Simulation summary

* tetragonal AlInP2 (100) [zincblende (110)] grown on cubic CsCl (110): r2SCAN+rVV10 work per unit area to separate the interface into two free surfaces 0.420 J/m2, closest atomic contact across the interface 3.03 Å, dipole potential step across the interface 2.16 eV
* Pca21 ZrO2(100) on I222 Ag2BaSnS4(001): r2SCAN+rVV10 work per unit area to separate the interface into two free surfaces 0.647 J/m2, closest atomic contact across the interface 2.37 Å, dipole potential step across the interface 0.0836 eV
* rhombohedral Ni3S2 (10-11) grown on fcc Cu (111), fit 4: r2SCAN+rVV10 work per unit area to separate the interface into two free surfaces 1.95 J/m2, closest atomic contact across the interface 2.25 Å, ΔΦ (film relative to the substrate) -0.256 eV
* tetragonal Dy2O2Te (103) grown on tetragonal BaTiO3 (110): r2SCAN+rVV10 work per unit area to separate the interface into two free surfaces 1.48 J/m2, closest atomic contact across the interface 2.01 Å, dipole potential step across the interface 0.317 eV
* Cmcm ZrSi(010) on P63/mmc BaAgP(0001): r2SCAN+rVV10 (remark: this method failed a lab check: work of separation) work per unit area to separate the interface into two free surfaces 0.734 J/m2
* CdITe (space group C2/m): HSE06 hybrid DFT theoretical energy band gap 1.82 eV
* trigonal Mg4Ta2O9 (0001) deposited on β-TeO3 (0001), fit 2: r2SCAN+rVV10 with HSE06 band edges valence band offset (film relative to the substrate) -0.564 eV, conduction band offset (film relative to the substrate) 2.18 eV
* CoMn (space group Pm-3m): r2SCAN meta-GGA volume 11.5 A^3/atom
* Mn5Ni8Sn3 (space group Pm-3m): r2SCAN meta-GGA mass density 8.54 g/cm^3, formation energy with respect to competing phases 33 meV per atom, atomisation energy per atom 4.18 eV per atom, density of states at the Fermi energy 0.67 per eV per atom
* orthorhombic CaTiO3 (010) deposited on orthorhombic SrBi2Ta2O9 (100): r2SCAN+rVV10 with HSE06 band edges valence band offset (film relative to the substrate) -0.138 eV, conduction band offset (film relative to the substrate) 0.0532 eV
* Al(111) on SrF2(111) (fluorite structure): r2SCAN+rVV10 interfacial spacing d 2.45 Å
* trigonal CaI2 (0001) grown on cubic GaAs (111)A, fit 3: r2SCAN+rVV10 work per unit area to separate the interface into two free surfaces 0.208 J/m2, closest atomic contact across the interface 3.55 Å, dipole potential step across the interface -0.260 eV